Simulation summary

Crystal & Symmetry & Method & Result \\
\hline
AlGa$_5$N$_3$As$_3$ & P3m1 & hybrid DFT (HSE06) & electronic DOS in a window of about ±0.4 eV centered on the Fermi energy 0.051 states/eV per atom \\
Al$_2$Ga$_3$N$_4$P & Cm & DFT (r2SCAN) & computed width of the largest electronic gap close to E$_F$ 0.787 eV; computed electronic gap between occupied and empty levels 0.787 eV \\